Calculations on the (001) surface of La3Nb2N6 [I4/mmm, No. 139] (terminated by N over La) with r2SCAN meta-GGA yield a mean in-plane tensile surface stress of 1.3 N/m. With r²SCAN+rVV10, we obtain for the (100) surface of simple cubic Sb (terminated by Sb over Sb) a mean in-plane tensile surface stress of -0.3 N/m.